First-principles data

Ti3NbC2N2 (space group No. 65)
functional: r2SCAN
density of electronic states g(E) within roughly 0.4 eV on either side of the Fermi level: 0.352 states/eV per atom

TiAl3 (space group I4/mmm), Nb substituting for Al (site 3 of 5), 8.33% Nb
functional: TM
density of electronic states g(E) within roughly 0.4 eV on either side of the Fermi level: 0.425 states/eV per atom

MoPd12Sn3 (space group No. 123), Pb dopant on a Sn site (Pb_Sn) (site 1 of 2), 1 out of 6
functional: PBEsol
density of electronic states g(E) within roughly 0.4 eV on either side of the Fermi level: 0.519 states/eV per atom
spin polarization P close to the Fermi level: 12.45 %
total spin magnetic moment of the cell: 1.673 μB
largest atomic spin magnetic moment: 0.648 μB

Mo2VSnS8 (space group No. 44)
functional: HSEsol
density of electronic states g(E) within roughly 0.4 eV on either side of the Fermi level: 0.136 states/eV per atom
spin polarization P close to the Fermi level: 36.40 %
largest atomic spin magnetic moment: 1.265 μB

Y2PdAg (space group No. 123)
functional: WC
density of electronic states g(E) within roughly 0.4 eV on either side of the Fermi level: 0.742 states/eV per atom

La4Sn3 (space group I-43d), Ca substituting for La, 6.25% Ca
functional: r2SCAN+rVV10+SOC
remark: doubtful
density of electronic states g(E) within roughly 0.4 eV on either side of the Fermi level: 0.527 states/eV per atom

Sr2Pt4Si3 (space group No. 5), neutral Pt-on-Si antisite (Pt_Si) (4-fold site), 36-atom supercell
functional: r2SCAN
remark: doubtful: the cells may differ in a second way, such as a distortion that only some of them made, so their differences needn't come from the stated change
density of electronic states g(E) within roughly 0.4 eV on either side of the Fermi level: 0.424 states/eV per atom

BaPbTaNbO6 (space group No. 139)
functional: r2SCAN
density of electronic states g(E) within roughly 0.4 eV on either side of the Fermi level: 0.311 states/eV per atom
mixing energy relative to BaPbTa2O6 and BaPbNb2O6 in the P4/mmm structure: -7.602 meV per atom